formula, system, functional, remark, result
surface reaction MoOCl4* + SiCl3* → MoOCl3* + SiCl4* on an Mo/Si-terminated (110) slab of tetragonal MoSi2, -, rev-vdW-DF2, -, "Mo-Cl bond length in the transition state (breaking bond) 3.82 angstrom; dTS(Cl-Si), forming bond 3.31 angstrom; ν_imag of the transition state (magnitude, slab frozen) 47 cm^-1; net charge on the adsorbate at the saddle point (Bader partitioning) -1.91 e; zero-point energy contribution to the forward activation barrier 0.01 eV"
splitting of surface-bound MoOCl4 into adsorbed MoOCl3 and one chlorine adatom on the silicon-terminated (110) face of Mo3Si precovered with 14.8 hydrogen atoms per square nanometer, lateral cell area: 1.35 nm², rev-vdW-DF2, "the saddle has no imaginary mode on a rigid slab; the layer rearranges into a higher form than its reference, and a lower one may exist", Mo-Cl bond length in the transition state (breaking bond) 3.32 angstrom; net charge on the adsorbate at the saddle point (Bader partitioning) -2.30 e; zero-point energy contribution to the forward activation barrier -0.01 eV